- tetragonal RuPtNi2Al4 (P4mm), neutral ruthenium-site vacancy, calculated in a cell of 32 atoms: DFT-PBEsol density of states within about 0.4 eV of the Fermi energy 0.415 states/eV per atom
- hexagonal MgMn2Zn3Se6 (P-62m): DFT-PBEsol density of states within about 0.4 eV of the Fermi energy 0.109 states/eV per atom, spin polarization ratio near the Fermi energy 34.72 %, largest on-site spin moment 4.112 Bohr magnetons
- tetragonal LaRhAl5 (P4/mmm), zinc replacing aluminum (3-fold site), sublattice concentration 1/20: mBEEF density of states within about 0.4 eV of the Fermi energy 0.290 states/eV per atom
- Ru5Rh7 (P2/m): vdW-DF density of states within about 0.4 eV of the Fermi energy 1.092 states/eV per atom